Computed values

At the DFT (LDA) level, Cr4N (Cmmm) (under 5 GPa pressure) shows a DOS within ~0.2 eV of EF of 1.092 states/eV per atom. At the HISS level, CsCl-type iron monosilicide (biaxial ε∥ = +2%, (001) plane) shows a DOS within ~0.2 eV of EF of 0.046 states/eV per atom, a total energy per atom referenced to zero strain of 16.48 meV per atom and a direction-averaged in-plane stress σip (positive for tension) of 13.22 GPa. At the DFT (LDA) level, TiNbO4 (Cmmm) shows a DOS within ~0.2 eV of EF of 0.582 states/eV per atom. At the DFT-r2SCAN level, W2Cu3Zn (P4/mmm) shows a DOS within ~0.2 eV of EF of 0.440 states/eV per atom, a direction-averaged Drude plasma frequency of 6.117 eV, a bare in-plane plasma frequency ωp,ab of 6.904 eV, an intraband plasma frequency ωp (E ∥ c) of 4.114 eV and a product of resistivity and electron mean free path in the ab plane of 7.970 10⁻¹⁶ Ω m². According to rSCAN, CdSiN2 (R-3m) has a DOS within ~0.2 eV of EF of 0.165 states/eV per atom and an average vF of 2.238 10⁵ m/s. At the DFT-r2SCAN level, Cu2GaZn3 (P-4m2) (on the lattice of Cu2GaAl3) shows a DOS within ~0.2 eV of EF of 0.312 states/eV per atom, a direction-averaged Drude plasma frequency of 8.942 eV, a bare in-plane plasma frequency ωp,ab of 9.050 eV, an intraband plasma frequency ωp (E ∥ c) of 8.724 eV, a direction-averaged ρλ of 7.560 10⁻¹⁶ Ω m² and a product of resistivity and electron mean free path in the ab plane of 7.414 10⁻¹⁶ Ω m². According to r2SCAN+rVV10, NbMoN (P4/nmm) (biaxial ε∥ = +2%, (001) plane) has a DOS within ~0.2 eV of EF of 0.335 states/eV per atom, a total energy per atom referenced to zero strain of 19.90 meV per atom and a direction-averaged in-plane stress σip (positive for tension) of 12.42 GPa. According to rVV10, Sn3S2Se2Te2 (P3m1) has a DOS within ~0.2 eV of EF of 0.358 states/eV per atom, a G_VRH of 11.38 GPa, a Hill-averaged Young's modulus of 30.46 GPa, an elastic stiffness coefficient c11 of 65.88 GPa, an elastic stiffness coefficient c12 of 29.51 GPa and an elastic stiffness coefficient c13 of 20.59 GPa. At the rVV10 level, Pd5SnSe2 (I4/mmm) shows a DOS within ~0.2 eV of EF of 0.451 states/eV per atom, a G_VRH of 30.52 GPa, a Hill-averaged Young's modulus of 78.35 GPa, an elastic stiffness coefficient c11 of 116.0 GPa, an elastic stiffness coefficient c12 of 56.86 GPa and an elastic stiffness coefficient c13 of 42.02 GPa. According to DFT-PBEsol, TaAlAg4 (F-43m) has a DOS within ~0.2 eV of EF of 1.114 states/eV per atom, a G_VRH of 28.48 GPa, a Hill-averaged Young's modulus of 79.74 GPa, an elastic stiffness coefficient c11 of 154.3 GPa, an elastic stiffness coefficient c12 of 122.3 GPa and an elastic stiffness coefficient c44 of 41.91 GPa. According to DFT (LDA), Ca4CoCuAg2N2 (I4/mmm) has a DOS within ~0.2 eV of EF of 0.541 states/eV per atom, a spin polarization P close to the Fermi level of -16.51 % and a highest spin magnetic moment among all atomic sites of 0.868 Bohr magnetons. At the HISS level, Ba4GeP (P4/mmm) (+5.4% shear, axes [110] and [001]) shows a DOS within ~0.2 eV of EF of 0.546 states/eV per atom, a total energy per atom referenced to zero strain of 3.192 meV per atom and a τ of 0.473 GPa. At the DFT (LDA) level, W3Hg (Pm-3n) shows a DOS within ~0.2 eV of EF of 0.400 states/eV per atom. At the DFT-r2SCAN level, SrSnZnSb2 (Cmc21) (remark: doubtful: it relaxed to a cell whose proportions differ from the given one's by over 8%) shows a DOS within ~0.2 eV of EF of 0.088 states/eV per atom. At the MS0 level, SnSi2Ge3 (P3m1) shows a DOS within ~0.2 eV of EF of 0.017 states/eV per atom. According to SCAN+rVV10, MgYIr2Ga2 (P-3m1) (+2% biaxial strain in the (0001) plane) has a DOS within ~0.2 eV of EF of 0.324 states/eV per atom, a total energy per atom referenced to zero strain of 12.21 meV per atom and a direction-averaged in-plane stress σip (positive for tension) of 5.939 GPa. At the r2SCAN+SOC level, famatinite Cu3SbS4 shows a DOS within ~0.2 eV of EF of 0.148 states/eV per atom. At the DFT-r2SCAN level, Ti2TaNbC4 (Pmm2) shows a DOS within ~0.2 eV of EF of 0.284 states/eV per atom. At the MS-PBEl level, In3AuP4 (I-42m) shows a DOS within ~0.2 eV of EF of 0.518 states/eV per atom. At the DFT-r2SCAN level, YScGe2 (Amm2) shows a DOS within ~0.2 eV of EF of 0.475 states/eV per atom and an average vF of 4.764 10⁵ m/s. At the DFT-HSE06 level, Pb2ZrTaO6 (R3m) (remark: doubtful: a missing or small moment may come from starting with too little spin, or none) shows a DOS within ~0.2 eV of EF of 0.405 states/eV per atom. According to DFT-r2SCAN, SrAg2PbS4 (I-42m) (+0.75% strain applied along the [100] axis) has a DOS within ~0.2 eV of EF of 0.562 states/eV per atom, a total energy per atom referenced to zero strain of 0.378 meV per atom and an applied uniaxial stress (σ > 0 for tension) of 0.638 GPa. At the DFT-HSE06 level, LaNi2P2 (I4/mmm) shows a DOS within ~0.2 eV of EF of 0.274 states/eV per atom. At the rev-vdW-DF2 level, RhCoP (F-43m) shows a DOS within ~0.2 eV of EF of 0.437 states/eV per atom and an average vF of 6.115 10⁵ m/s. At the DFT-PBEsol level, W2Au3Zn (P4/mmm) shows a DOS within ~0.2 eV of EF of 0.581 states/eV per atom, a G_VRH of 56.93 GPa, a Hill-averaged Young's modulus of 156.8 GPa, an elastic stiffness coefficient c11 of 301.2 GPa, an elastic stiffness coefficient c12 of 166.3 GPa and an elastic stiffness coefficient c13 of 183.5 GPa. At the SCAN+rVV10 level, ZrNiCuIn (F-43m) shows a DOS within ~0.2 eV of EF of 0.393 states/eV per atom and an average vF of 4.227 10⁵ m/s. According to mBEEF, SnSi2 (Imma) (under 2 GPa pressure) has a DOS within ~0.2 eV of EF of 0.073 states/eV per atom. At the r2SCAN+rVV10 level, CaCo2O6 (P-31m) (uniaxially strained by +2.25% along [11-20], zero transverse strain) (remark: doubtful: the cells may differ in a second way, such as a distortion that only some of them made, so their differences needn't come from the stated change) shows a DOS within ~0.2 eV of EF of 0.468 states/eV per atom. According to rVV10+SOC, ZrV2S4Se2 (P-3m1) (biaxial ε∥ = -0.75%, (0001) plane) has a DOS within ~0.2 eV of EF of 0.417 states/eV per atom, a highest spin magnetic moment among all atomic sites of 1.129 Bohr magnetons and a maximum magnitude of the site-projected orbital moment of 0.013 Bohr magnetons. At the rSCAN level, PtPd2In (P4/mmm) shows a DOS within ~0.2 eV of EF of 0.731 states/eV per atom and an average vF of 3.913 10⁵ m/s. According to vdW-DF-cx, Ta3Se2 (I4/mmm) has a DOS within ~0.2 eV of EF of 0.444 states/eV per atom. At the BLYP level, NbTa2Mo (F-43m) shows a DOS within ~0.2 eV of EF of 1.173 states/eV per atom and an average vF of 5.505 10⁵ m/s.